Simulation summary

With DFT-r2SCAN, we obtain for Sn2Si3C4Ge (010) in Imm2 (6.9 Å thick) a mean distance to the nearest neighbour of 1.985 Å, a distance between the film's outermost nuclei of 7.321 Å and a shortest distance between two atoms of 1.804 Å.

Calculations on the (110) surface of Sc2PdCu2 in I4/mmm (11.6 Å film) with DFT-r2SCAN yield a mean distance to the nearest neighbour of 2.630 Å, a distance between the film's outermost nuclei of 9.508 Å and a shortest distance between two atoms of 2.511 Å.

With DFT-r2SCAN, we obtain for the (100) surface of TaRh in Pmma (6.8 Å film) a mean distance to the nearest neighbour of 2.687 Å, a distance between the film's outermost nuclei of 4.516 Å and a shortest distance between two atoms of 2.666 Å.

Calculations on a (100)-oriented surface of MgCu2Zn4 intermetallic in I4/mmm (9.5 Å thick) with DFT-r2SCAN yield a mean distance to the nearest neighbour of 2.521 Å, a distance between the film's outermost nuclei of 8.678 Å and a shortest distance between two atoms of 2.420 Å.

With HSE06+D3, we obtain for a nanosheet of CaZnAsCl in R-3m (layer count 2) a mean distance to the nearest neighbour of 2.630 Å.

Calculations on a (100)-oriented surface of Au2CuSn3 intermetallic in C2/m (6.5 Å thick) with DFT-r2SCAN yield a mean distance to the nearest neighbour of 2.707 Å, a distance between the film's outermost nuclei of 4.992 Å and a shortest distance between two atoms of 2.640 Å.

With DFT-HSE06, we obtain for the (110) surface of K2LaO6At in Fm-3m (9.2 Å film) a mean distance to the nearest neighbour of 2.150 Å, a distance between the film's outermost nuclei of 8.723 Å and a shortest distance between two atoms of 1.903 Å.

Calculations on a (11-20)-oriented surface of RbLiPbCl6 (rubidium lithium lead chloride) in P312 (9.9 Å thick) with DFT-HSE06 yield a mean distance to the nearest neighbour of 2.508 Å, a distance between the film's outermost nuclei of 10.16 Å and a shortest distance between two atoms of 2.175 Å.

With DFT-r2SCAN, we obtain for a (010)-oriented surface of Pb5HgTe6 (lead mercury telluride) in C2/m (20.3 Å thick) a mean distance to the nearest neighbour of 3.035 Å, a distance between the film's outermost nuclei of 19.07 Å and a shortest distance between two atoms of 2.658 Å.

Calculations on the (100) surface of Mn5Fe in Cmmm (10.5 Å film) with DFT-PBEsol (remark: doubtful) yield a mean distance to the nearest neighbour of 2.391 Å, a distance between the film's outermost nuclei of 8.929 Å and a shortest distance between two atoms of 2.313 Å.

With DFT-r2SCAN, we obtain for the (101) surface of V5MoMn4 in P4/mmm (11.3 Å film) a mean distance to the nearest neighbour of 2.399 Å, a distance between the film's outermost nuclei of 10.57 Å and a shortest distance between two atoms of 2.273 Å.

With DFT-r2SCAN, we obtain for a (110)-oriented surface of NiCu3 intermetallic in P4/mmm (7.1 Å thick) a mean distance to the nearest neighbour of 2.442 Å, a distance between the film's outermost nuclei of 5.310 Å and a shortest distance between two atoms of 2.412 Å.

Calculations on a nanosheet of ordered AuBr0.5I0.5 in P4_2cm (1L) with r2SCAN+D3(BJ) yield a mean distance to the nearest neighbour of 2.527 Å, a height between the outermost atoms of 4.203 Å, a lattice constant a of 5.827 Å and a lattice constant b of 6.087 Å.

With DFT-PBEsol, we obtain for a (100)-oriented surface of TbCuSb2 (terbium copper antimonide) in P4/nmm (8.6 Å thick) a mean distance to the nearest neighbour of 2.749 Å, a distance between the film's outermost nuclei of 6.850 Å and a shortest distance between two atoms of 2.516 Å.

With DFT-r2SCAN, we obtain for a (010)-oriented surface of Sr2Pt2Sn intermetallic in C2/c (8.9 Å thick) a mean distance to the nearest neighbour of 2.816 Å, a distance between the film's outermost nuclei of 7.671 Å and a shortest distance between two atoms of 2.622 Å.

With DFT-r2SCAN, we obtain for the (11-20) surface of NbMoRuC in P-6m2 (7.5 Å film) a mean distance to the nearest neighbour of 2.203 Å, a distance between the film's outermost nuclei of 6.280 Å and a shortest distance between two atoms of 2.049 Å.

With DFT-PBEsol, we obtain for a thin (110)-oriented layer of TiAuZn2 intermetallic (approx. thickness 9 Å, Ag instead of the outermost Zn) a mean distance to the nearest neighbour of 2.649 Å, a height between the outermost atoms of 7.634 Å and a distance from a replaced site to the nearest atom of the rest of the film of 2.732 Å.

With DFT-r2SCAN, we obtain for ordered Hf0.5Ti0.5N (10-10) in P-3m1 (6.2 Å thick) a mean distance to the nearest neighbour of 2.034 Å, a distance between the film's outermost nuclei of 5.275 Å and a shortest distance between two atoms of 1.909 Å.

With DFT-r2SCAN, we obtain for a (101)-oriented surface of Ti5Sb3 (titanium antimonide) in I4/mcm (9.6 Å thick) a mean distance to the nearest neighbour of 2.740 Å, a distance between the film's outermost nuclei of 8.164 Å and a shortest distance between two atoms of 2.684 Å.

Calculations on a (100)-oriented surface of Cs4PtO4 (cesium platinum oxide) in I4/m (8.5 Å thick) with DFT-r2SCAN yield a mean distance to the nearest neighbour of 2.335 Å, a distance between the film's outermost nuclei of 7.987 Å and a shortest distance between two atoms of 1.924 Å.

With DFT-r2SCAN, we obtain for a (100)-oriented surface of CaSc2Pd2 intermetallic in P4/mbm (3.9 Å thick) a mean distance to the nearest neighbour of 2.668 Å, a distance between the film's outermost nuclei of 2.575 Å and a shortest distance between two atoms of 2.642 Å.

Calculations on a thin (100)-oriented layer of CaNiCN (ca. 9 Å thick, in the ordered crystal's own setting, outermost Ca sites occupied by Sr) with DFT-PBEsol yield a mean distance to the nearest neighbour of 1.765 Å, a height between the outermost atoms of 7.370 Å and a distance from a replaced site to the nearest atom of the rest of the film of 2.531 Å.

With DFT-PBEsol, we obtain for a (100)-oriented surface of LuFe2Si2 (lutetium iron silicide) in I4/mmm (3.9 Å thick) a mean distance to the nearest neighbour of 2.378 Å, a distance between the film's outermost nuclei of 2.656 Å and a shortest distance between two atoms of 2.310 Å.

With DFT-r2SCAN, we obtain for Ca4Sb2N (100) in I4/mmm (7.1 Å thick) a mean distance to the nearest neighbour of 2.641 Å, a distance between the film's outermost nuclei of 4.840 Å and a shortest distance between two atoms of 2.369 Å.

With DFT-r2SCAN, we obtain for a (11-20)-oriented surface of Sr2CaAg3 intermetallic in P-3m1 (8.0 Å thick) a mean distance to the nearest neighbour of 3.158 Å, a distance between the film's outermost nuclei of 5.754 Å and a shortest distance between two atoms of 3.004 Å.

With DFT-r2SCAN, we obtain for HfZrCN (11-20) in P3m1 (4.8 Å thick) a mean distance to the nearest neighbour of 2.124 Å, a distance between the film's outermost nuclei of 3.200 Å and a shortest distance between two atoms of 2.041 Å.

Calculations on ordered Ta2W0.5Mo2.5 (110) in P4/mmm (4.5 Å thick) with DFT-r2SCAN yield a mean distance to the nearest neighbour of 2.630 Å, a distance between the film's outermost nuclei of 2.148 Å and a shortest distance between two atoms of 2.555 Å.

With DFT-HSE06, we obtain for MgAg2SiS4 (100) in I-42m (8.2 Å thick) a mean distance to the nearest neighbour of 2.233 Å, a distance between the film's outermost nuclei of 8.530 Å and a shortest distance between two atoms of 2.092 Å.

With DFT-r2SCAN, we obtain for the (100) surface of VPd2NiGe2 in P21/m (18.6 Å film) a mean distance to the nearest neighbour of 2.480 Å, a distance between the film's outermost nuclei of 16.56 Å and a shortest distance between two atoms of 2.365 Å.

With r2SCAN+D3(BJ), we obtain for a nanosheet of Hf3ZrS4Te4 in Pm (1L) a mean distance to the nearest neighbour of 2.645 Å, a height between the outermost atoms of 4.009 Å, a lattice constant a of 3.770 Å and a lattice constant b of 13.13 Å.

With DFT-PBEsol, we obtain for Mn4GaC2As (11-20) in P-6m2 (4.4 Å thick) a mean distance to the nearest neighbour of 2.033 Å, a distance between the film's outermost nuclei of 3.785 Å and a shortest distance between two atoms of 1.845 Å.

With DFT-r2SCAN, we obtain for a (100)-oriented surface of MgY2Ga2 intermetallic in P4/mbm (3.7 Å thick) a mean distance to the nearest neighbour of 2.834 Å, a distance between the film's outermost nuclei of 2.292 Å and a shortest distance between two atoms of 2.708 Å.